Compound; Symmetry; System; Theory; Result
BaPd2Ga; R-3m, No. 166; ε_biax = -1.5% in the (0001) plane; DFT (LDA); "density of states within about 0.2 eV of the Fermi level 0.462 states/eV per atom; mean Fermi velocity 5.159 10⁵ m/s"
ZrTaMo4; Cmmm, No. 65; [010], [001] shear strain component = +3.6%; MVS; density of states within about 0.2 eV of the Fermi level 0.523 states/eV per atom